| Formula | Space group | Case | Method | Remark | Surface formation energy [J/m^2] |
|---|---|---|---|---|---|
| Ni<sub>3</sub>PdSi<sub>4</sub> | No. 11 | (010) surface plane, 8.5 Å thick film | r2SCAN | doubtful: it includes the strain energy of another functional's geometry | 1.78 |